{"formula": "Ti2NSb", "sg": "P6_3/mmc", "xc": "OFR2", "density of states within about 0.2 eV of the Fermi level [states/eV per atom]": 0.488}
{"formula": "Pt7Cu", "sg": "Fm-3m", "xc": "r2SCAN", "lowest optical phonon at the zone centre (negative if imaginary) [cm⁻¹]": 85.87, "electron-phonon coupling constant λ": 0.475, "electrons' mean free path at 300 K [nm]": 6.420}
{"formula": "Cs4RbCuO2Te", "sg": "P4/mmm", "case": "+2.25% shear strain between [110] and [001]", "xc": "r2SCAN", "energy relative to the unstrained cell [meV/atom]": 0.323, "shear stress [GPa]": 0.125}
{"formula": "Sn3TeS2Se3", "sg": "P3m1", "case": "on the lattice of Pt3TeS2Se3", "xc": "r2SCAN+D3(BJ)", "remark": "without LO-TO splitting", "top optical phonon [cm⁻¹]": 338}
{"formula": "PdAu2Zn", "sg": "P4mm", "xc": "HSE06", "remark": "doubtful: it includes the strain energy of another functional's geometry", "energy of formation [eV per atom]": -0.32}
{"formula": "SiTe", "sg": "Cmc2_1", "case": "-2% biaxial strain in the (010) plane", "xc": "HSE06+D3(BJ)", "computed smallest direct gap [eV]": 1.098, "energy relative to the unstrained cell [meV/atom]": 7.369, "mean in-plane stress, positive in tension [GPa]": -2.294}
{"formula": "rhombohedral BaTiO3", "case": "+1.5% uniaxial strain along [11-20]", "xc": "DD-PBE0", "computed smallest direct gap [eV]": 4.117, "measured": "unstrained BaTiO3 (tetragonal, P4mm): smallest direct gap = 3.13 eV (single crystal, 298 K, from k^2 extrapolation, optical absorption edge)"}
{"formula": "Ge2Pb7C", "sg": "R3m", "xc": "optB86b-vdW", "computed band gap [eV]": 0.00}
{"formula": "Sc2ZnO4", "sg": "R3m", "xc": "MACE-MPA-0 (machine-learned potential)", "lowest optical phonon at the zone centre (negative if imaginary) [cm⁻¹]": 89.86}
{"formula": "ZrTiTe4", "sg": "P2/m", "case": "+1.8% shear strain between [010] and [100]", "xc": "HSE06+D3(BJ)", "remark": "doubtful", "density of states within about 0.2 eV of the Fermi level [states/eV per atom]": 0.248}
{"formula": "BiMoN3", "sg": "Cmcm", "case": "-1% biaxial strain in the (001) plane", "xc": "HSE06", "computed smallest direct gap [eV]": 1.815, "energy relative to the unstrained cell [meV/atom]": 1.900, "mean in-plane stress, positive in tension [GPa]": -2.188}
{"formula": "CsKNa3H5", "sg": "Cm", "xc": "r2SCAN", "mean distance from K to its 6 nearest neighbours [Å]": 2.712, "mean distance from Na to its 6 nearest neighbours [Å]": 2.574}
{"formula": "Sc2CoIn", "sg": "P4/mmm", "case": "-0.5% biaxial strain in the (100) plane", "xc": "r2SCAN", "density of states within about 0.2 eV of the Fermi level [states/eV per atom]": 0.424, "mean Fermi velocity [10⁵ m/s]": 4.701, "spin polarisation near the Fermi level [%]": -1.81, "largest spin moment on one atom [μB]": 1.547, "energy relative to the unstrained cell [meV/atom]": 0.470, "mean in-plane stress, positive in tension [GPa]": -0.840}
{"formula": "Ca2Pd2Cu", "sg": "Immm", "xc": "HSE06", "computed band gap [eV]": 0.00}
{"formula": "TaTiCN", "sg": "P-6m2", "xc": "MS1", "energy of formation [eV per atom]": -0.71}
{"formula": "SrRh3Zn2", "sg": "P6/mmm", "xc": "PBEsol+SOC", "density of states within about 0.2 eV of the Fermi level [states/eV per atom]": 1.056}
{"formula": "BaY2S2Se2", "sg": "Cccm", "case": "on the lattice of BaIn2S2Se2", "xc": "r2SCAN0", "computed band gap [eV]": 3.76}
{"formula": "NaInRuH6", "sg": "P312", "xc": "mTASK", "remark": "doubtful", "hole mass (harmonic mean over directions) [m_e]": 3.111}
{"formula": "In2GaAl3Sb6", "sg": "P31m", "xc": "DSH", "computed smallest direct gap [eV]": 1.195}
{"formula": "YGaP2", "sg": "P-4m2", "xc": "AM05", "lowest optical phonon at the zone centre (negative if imaginary) [cm⁻¹]": 61.09}
{"formula": "KZrPO5", "sg": "C2/c", "case": "on the lattice of AgZrPO5", "xc": "RS-DDH", "computed band gap [eV]": 6.96}
{"formula": "orthorhombic Cu3Ge", "case": "+3% biaxial strain in the (010) plane", "xc": "PBEsol", "density of states within about 0.2 eV of the Fermi level [states/eV per atom]": 0.281, "mean in-plane stress, positive in tension [GPa]": 5.748}
{"formula": "ScV3O4Cl4", "sg": "Fmm2", "xc": "LDA", "net moment [μB per atom]": 0.50}
{"formula": "In2Ga2S3Se", "sg": "Cm", "case": "+3% biaxial strain in the (100) plane", "xc": "SevenNet-0+D3(BJ) (machine-learned potential)", "lowest optical phonon at the zone centre (negative if imaginary) [cm⁻¹]": 30.68}